DFT results

DFT-r2SCAN gives SrBa₄O₄ (#107) a magnetic moment of 0.00 μB/atom.

r2SCAN, harmonic gives La2ScAlO6 (R-3) a lowest optical phonon at Γ (negative if imaginary) by r2SCAN of 34 cm⁻¹, a highest phonon at Γ without the LO shift by r2SCAN of 731 cm⁻¹, a lowest phonon among the waves that double the cell (negative if imaginary) by r2SCAN of 63 cm⁻¹, a most imaginary phonon (negative, or 0 if there is none) by r2SCAN of 0 cm⁻¹, a top of the phonon spectrum by r2SCAN of 731 cm⁻¹ and a mean phonon frequency by r2SCAN of 342 cm⁻¹.

DFT-r2SCAN predicts that AlCoFeSi (#216) (spin-orbit: if heavy) has a phonon-limited resistivity at 300 K along the best direction in r2SCAN, with any correction for spin-orbit coupling of 6.30 μΩ cm, a ratio of the highest to the lowest resistivity by direction in r2SCAN, with any correction for spin-orbit coupling of 1.00, a phonon-limited resistivity at 77 K by Ziman's formula in r2SCAN, with any correction for spin-orbit coupling of 0.39 μΩ cm, a rise of the phonon-limited resistivity with temperature at 300 K in r2SCAN, with any correction for spin-orbit coupling of 0.444 % per K, a Drude lifetime of the electrons at 300 K in r2SCAN, with any correction for spin-orbit coupling of 89.8 fs and a plasma energy in r2SCAN, with any correction for spin-orbit coupling of 2.94 eV.

AMSET without the carriers' screening of phonons (r2SCAN's bands fitted to HSE06's, with spin-orbit coupling) gives Sn₂Cd₂SbP₃ (#5) a mobility of electrons at 300 K by AMSET of 3947 cm²/(V s), a peak power factor with electrons at 300 K by AMSET of 8.4 μW/(cm K²), a Seebeck coefficient with 10¹⁹ electrons per cm³ at 300 K by AMSET of -61 μV/K, a peak figure of merit with electrons at 300 K for an assumed lattice of 0.21, a mobility of electrons at 300 K by AMSET along the second-best axis of 4002 cm²/(V s) and a rate at which polar phonons scatter electrons in the pure crystal at 300 K of 5.2 per ps.

r2SCAN+rVV10 gives the CuBi₂I₇ (101) surface (#1) a surface energy of 0.21 J/m2.

DFT-r2SCAN gives BiTe₄I (#156) a magnetic moment of 0.00 μB/atom.

r2SCAN+U gives PtTiO4 (Cmmm) a theoretical band gap of 0.28 eV.

DFT-HSE06 predicts that TiP2O7 (Pc) has a theoretical band gap of 5.40 eV.

DFT-r2SCAN predicts that the CdAg₄Ba (112̄1) surface (#187) has a surface energy of 0.67 J/m2.

r2SCAN+U+rVV10 gives TiCaCl₆ (#148) a formation energy of -2.06 eV/atom.

DFT-r2SCAN predicts that gallium antimonate (#113) has a theoretical least direct gap of 1.90 eV.

phonons at Γ and the response to a field (r2SCAN+rVV10) gives ZnAg₂SiTe₄ (#82) (temperature: 900, bands: hse06, carriers: holes, doping: 19) a static permittivity, as AMSET was given it of 11.1 and a polar phonon's effective energy of 22 meV.